Calculated properties

1. hexagonal CaIn2As2 (space group P63/mmc, #194), neutral interstitial Li (Li_i), 30-atom cell, chemical potentials of the pure elements: MACE-MPA-0 (machine-learned potential) defect formation energy -0.42 eV
2. Pb2SnS2Se (space group P3m1), (11-20) surface, 8.5 Å film: SevenNet-0 (machine-learned potential) surface formation energy 0.16 J/m2
3. hexagonal SnGe (space group P-6m2, #187): WC average volume per atom 29.2 Å³/atom
4. LiBC (space group P63/mmc): HSE06@PBE calculated largest energy gap near the Fermi level 1.766 eV, calculated occupied-unoccupied gap 1.766 eV